Calculated properties

At the r²SCAN level, CrPdAs (space group Pnma) shows an electronic DOS in a window of about ±0.4 eV centered on the Fermi energy of 0.307 states/eV per atom, a spin polarisation in the vicinity of the Fermi level of 34.22 % and a largest single-site spin moment (m_max) of 3.423 μB.
At the HSE06 level, a neutral Ta-site vacancy (V_Ta) (next to 1 C and 2 N) in Ta₄CN (space group C2/m, monoclinic) (simulation box of 36 atoms) shows an electronic DOS in a window of about ±0.4 eV centered on the Fermi energy of 0.246 states/eV per atom.